First-principles data

* gaseous ReO2(OMe), name: methoxodioxorhenium: B2GP-PLYP-D3(BJ)//ωB97X-D3(BJ) (remark: not checked against measurements; spin-contaminated) first vertical ionization energy 9.33 eV
* fluorinated wurtzite ZnO(0001), with 5.6 bridging F per nm², after replacing 5.5 O per nm² by 2 F each, reaction O(surface) + F2(g) → 2 F(surface) + 1/2 O2(g), 1.08 nm² cell: r2SCAN+rVV10 (remark: not checked against measurements; the polar slab has an unscreened field) mean differential reaction energy over the range from zero to this coverage -4.93 eV
* an O vacancy near the interface of amorphous SiO2 on amorphous InGaZnO4, 1.2 Å into the amorphous InGaZnO4 from interface 2: HSE06 (remark: one site in one model; the glass itself may hold the carrier; includes a wider rearrangement of the stack; a lower structure may be missing; this method missed its lab check) +2/0 CTL referenced to the VBM of amorphous InGaZnO4 2.13 eV
* Σ3 (112) symmetric tilt grain boundary about the [1-10] axis in CsCl-type NiAl, with Mg substituting for Al, number of solute atoms per unit GB area = 2.49 nm⁻²: r²SCAN minimum Mg-Ni distance 2.51 Å, minimum Mg-Al distance 2.62 Å, net Bader charge of the Mg solute atom 1.58 e, additional expansion perpendicular to the boundary plane vs. the clean boundary 0.04 Å
* reaction cyclo[C(CH2CH3)CH2CH2CHCH]* → EtCpH* + H* on Si-terminated NiSi2(111), EtCpH: 1-ethylcyclopentadiene: rev-vdW-DF2 (remark: not checked against measurements) reaction energy for separately adsorbed reactants and products 0.25 eV
* Ti5Si3 (space group No. 193), Al in solid solution, element-rich limits at μi = μi(pure element) or where a vacancy formation energy reaches zero, other compounds neglected: RPBE on r2SCAN geometries (remark: not checked against measurements) equilibrium Ea for interstitial diffusion from the ground-state site, Ti-rich 3.68 eV, equilibrium Ea for interstitial diffusion from the ground-state site, Si-rich 3.01 eV
* clean p(2×2)-reconstructed Si(100) surface with asymmetric (buckled) dimers after uptake of 1.7 H atoms/nm², reaction H(g) → H(surface), in-plane supercell area: 1.18 nm2: RPBE//r2SCAN+rVV10 (remark: r2SCAN+rVV10 missed its lab check on metals) mean differential reaction energy over the range from zero to this coverage -3.13 eV
* In-doped monoclinic Hf0.5Zr0.5O2 (P21/c) with In on 18.8% of cation sites and charge-compensating vacancies on 4.69% of O sites, fully relaxed Hf13Zr13In6O61 supercell, one special quasi-random structure: r2SCAN+rVV10 unit-cell angle β 99.0 degrees, V per cation 35.05 Å³
* C (space group No. 227), O_C defect: r2SCAN with HSE06 band edges max. stable charge state q 2 e
* gaseous Zr(MeCp)2, name: bis(methylcyclopentadienyl)zirconium: ωB97M-V without VV10//ωB97X-D3(BJ) (remark: not checked against measurements) orientationally averaged static electronic polarizability 26.9 Å³
* reaction Al(C2H5)2(acac)* → Al(C2H5)(acac)* + C2H5* on Al-terminated RuAl(100), acac: acetylacetonate: rev-vdW-DF2 (remark: this method puts whole depositions too far uphill) reaction energy for separately adsorbed reactants and products -0.11 eV
* gas-phase dissociative electron attachment e⁻ + dmbd → CH3C(CH2)C(CH)CH3⁻ + H, parent molecule: 2,3-dimethyl-1,3-butadiene: ωB97M-V//ωB97X-D3(BJ) (remark: not checked against measurements) reaction threshold energy from thermochemistry at 0 K 3.67 eV
* BN (space group No. 216), under uniaxial tension along [110], all other stress components relaxed: r²SCAN length of the most stretched B–N bond at 12.5% tensile strain 1.694 Å
* SiH4 adsorbed on Si-terminated tetragonal WSi2(112): rev-vdW-DF2 internal Si-H bond length of the adsorbate 1.49 Å
* O solute at the fcc Cu Σ3 (111)[1-10] STGB (coherent twin), interstitial impurity, 3.01 impurity atoms per nm²: LAK + Landauer transport (remark: the same calculation in r2SCAN missed its lab check on pure metals' clean boundaries) RA_doped − RA_clean 0.406 fΩ m², RA product 0.433 fΩ m², mean electron reflection probability 32.6 %, ballistic Landauer conductance per unit area 0.7513 ×10¹⁵ S/m²
* reaction Zn(Me-amd)* → Zn* + Me-amd* on Ni(111), Me-amd: N,N'-dimethylacetamidinate: r2SCAN+rVV10//rev-vdW-DF2 (remark: this method puts whole depositions too far uphill) reaction energy for separately adsorbed reactants and products -0.43 eV